1. RbAgSe4 (space group #19), at a temperature of 300 K: r2SCAN+rVV10 cubic anharmonic force as a percentage of the harmonic force at classical thermal displacements 26, percentage contribution of four-phonon processes to the scattering of heat-carrying phonons 10, percentage of lattice thermal conductivity from wave-like tunnelling 27
2. Sr3Cu2Zn2As4 (space group #164): DFT-r2SCAN mean Sr on-site force constant 75 N/m, mean Cu on-site force constant 76 N/m, mean Zn on-site force constant 71 N/m, mean As on-site force constant 114 N/m
3. Sc2GaVO6 (space group #146): r2SCAN+U rms atomic displacement of scandium per Cartesian direction at 0 K 0.041 Å, rms atomic displacement of gallium per Cartesian direction at 0 K 0.037 Å, rms atomic displacement of vanadium per Cartesian direction at 0 K 0.037 Å, rms atomic displacement of oxygen per Cartesian direction at 0 K 0.054 Å
4. SrZrO3 (space group Imma): DFT-r2SCAN frequency of the strongest IR mode 222 cm-1, highest infrared intensity among the vibrational modes 1150 km/mol, infrared intensity sum 6431 km/mol, wavenumber of the highest-lying longitudinal polar phonon 725 cm-1